DFT results

Formula, Symmetry, Functional, Volume [Å³/atom]
Pb₂BiIrO₈, Cmmm, r2SCAN, 13.8
dirubidium pentafluoroaluminate, P4/mmm, r2SCAN, 18.0